| Crystal | Case | Functional | Remark | Result |
|---|---|---|---|---|
| Si(100)-(2×1), with one H on each dimer atom | etch step (*Si)2(*SiH)GeH + HCl(g) → (*Si)2GeHCl + *SiH2 (HCl breaking the Ge-Si dimer bond; Ge in place of the reacting Si atom), 1.18 nm² cell | RPBE//r2SCAN+rVV10 | not checked against measurements | adsorption energy of the reactant in the initial state, negative when bound 0.08 eV; E(product) − E(separated reactants) -0.14 eV |
| clean Si0.5Ge0.5(001) surface with (2×1) periodicity | reaction GeH4(g) → GeH3* + H* (dissociative adsorption) at the two atoms of one dimer (bare Si and bare Si), slab model with a 2.46 nm² lateral cell | r2SCAN+rVV10 | not checked against measurements; one random arrangement of the alloy | ΔE_ads before reaction (negative if bound) -0.39 eV; energy of the product relative to the separated reactants -2.34 eV |
| β-phase Si3N4(0001) with surface group densities of 6.0 nm⁻² (NH2) and 6.0 nm⁻² (NH) | reaction N-H* + SiI4 → N-SiI3* + HI (first ligand exchange), slab model with a 1.50 nm² lateral cell | HSE06-D3(BJ)//r2SCAN+rVV10 with a ωB97M-V cluster correction | not checked against measurements | ΔE_ads before reaction (negative if bound) -0.66 eV; overall reaction energy, from separated reactants to separated products -0.64 eV; ΔE_rxn from the separated reactants to the adsorbed products, prior to desorption -1.13 eV; E_des of the gaseous product 0.49 eV |
| AlN(0001) with adsorbed H | reaction Mg(C5H5)2(g) + H* → MgC5H5* + C5H6(g) (exchange with a surface group; the molecule's C atom bonds to the surface group's H atom, and the rest of the molecule stays on the surface) at a surface Al atom, 75% H coverage of the top-layer atoms, lateral cell area 1.00 nm² | r2SCAN+rVV10 | not checked against measurements | ΔE_ads before reaction (negative if bound) -1.69 eV |
| otherwise hydrogen-terminated Si(001) 2x1 surface | reaction B2H6(g) → BH3* + BH3(g) (dissociative adsorption; one BH3 stays on the C atom) at the two atoms of one dimer (bare Si and bare C), slab model with a 2.36 nm² lateral cell | rev-vdW-DF2//r2SCAN+rVV10 | not checked against measurements | ΔE_ads before reaction (negative if bound) -0.25 eV |
| clean NiAl(110) surface | etch step SF6(g) → 2 F (each on 1 Al) + SF4 (on 1 Ni), where the SF4 is held only through its F, with no bond from its S to the surface (SF6 breaking its S-F bond), periodic surface cell, 0.92 nm² in area | r2SCAN+rVV10 | not checked against measurements | adsorption energy of the reactant in the initial state, negative when bound -0.21 eV; E(product) − E(separated reactants) -3.40 eV |
| hydroxylated (101) surface of α-cristobalite SiO2, 4.9 OH nm⁻², all single silanols | reaction O-Ru(EtCp)* + H2 → O-RuH* + EtCpH (co-reactant's ligand exchange; following O-H* + Ru(EtCp)(dmpd) → O-Ru(EtCp)* + Hdmpd; the grafted Ru is bonded to one O and one OH of the surface; dmpd = 2,4-dimethylpentadienyl), slab model with a 1.63 nm² lateral cell | HSE06-D3(BJ)//r2SCAN+rVV10 | not checked against measurements; the reference surface relaxed to a lower form | ΔE_ads before reaction (negative if bound) -0.39 eV; overall reaction energy, from separated reactants to separated products 2.88 eV; E(separated products, best site found) − E(separated reactants) 2.76 eV |
| W(110), with half a layer of O in threefold hollows (2×1) | etch step *W + *OH + HCl(g) → *W-Cl + H2O(g) (HCl turning OH into H2O; once the site has reacted with 1 HCl), periodic surface cell, 1.13 nm² in area | RPBE//r2SCAN+rVV10 | not checked against measurements | adsorption energy of the reactant in the initial state, negative when bound -0.08 eV; net reaction energy including product desorption, relative to the separated reactants -0.26 eV; best-site net reaction energy including product desorption, relative to the separated reactants -0.44 eV; ΔE_rxn (separated reactants → adsorbed products, before desorption) -0.30 eV |
| clean Ge(001)-2x1 with its in-plane lattice constant changed by −3.0% | reaction SiH4(g) → SiH3* + H* (dissociative adsorption) at the two atoms of one dimer (bare Ge and bare Ge), slab model with a 2.41 nm² lateral cell | RPBE//r2SCAN+rVV10 | not checked against measurements | ΔE_ads before reaction (negative if bound) 0.10 eV; energy of the product relative to the separated reactants -0.77 eV |
| hydroxylated HfO2 (monoclinic) (001), 7.6 bridging OH/nm^2 | reaction O-Hf(NEtMe)3* + H2O → O-Hf(NEtMe)2(OH)* + HNEtMe (co-reactant's ligand exchange; following O-H* + Hf(NEtMe)4 → O-Hf(NEtMe)3* + HNEtMe; the grafted Hf is bonded to two O and one OH of the surface), slab model with a 1.06 nm² lateral cell | HSE06-D3(BJ)//r2SCAN+rVV10 | not checked against measurements | ΔE_ads before reaction (negative if bound) -0.90 eV; overall reaction energy, from separated reactants to separated products -0.38 eV; E(separated products, best site found) − E(separated reactants) -1.13 eV; ΔE_rxn from the separated reactants to the adsorbed products, prior to desorption -1.04 eV; E_des of the gaseous product 0.66 eV |
| hydroxylated hexagonal La2O3(0001), with 10.0 OH per nm² | reaction O-H* + SiMe3(NMe2) → O-SiMe3* + HNMe2 (first ligand exchange), 1.20 nm² cell | r2SCAN+rVV10 | not checked against measurements | ΔE_ads before reaction (negative if bound) -0.79 eV; overall reaction energy, from separated reactants to separated products -1.13 eV; ΔE_rxn from the separated reactants to the adsorbed products, prior to desorption -1.79 eV; E_des of the gaseous product 0.67 eV |
| fluorinated m-ZrO2(-111) with 18.0 F/nm² | ligand transfer F* + HCl → Cl* + HF, which hands Cl to a top Zr atom (originally bonded to 5 F and 3 O), periodic surface cell, 1.33 nm² in area | r2SCAN+rVV10 | not checked against measurements; the starting site has a lower form; the surface is metastable, as it has a lower form | adsorption energy of the reactant in the initial state, negative when bound -0.38 eV |
| H-covered Al0.25Ga0.75N(000-1) | reaction Mg(C5H5)2(g) + H* → MgC5H5* + C5H6(g) (exchange with a surface group; the molecule's C atom bonds to the surface group's H atom, and the rest of the molecule stays on the surface) at a surface N atom, H on three top atoms in four, 1.04 nm² cell | HSE06-D3(BJ)//r2SCAN+rVV10 | not checked against measurements; one random arrangement of the alloy | ΔE_ads before reaction (negative if bound) -1.10 eV; overall reaction energy, from separated reactants to separated products -0.26 eV; ΔE_rxn from the separated reactants to the adsorbed products, prior to desorption 0.08 eV |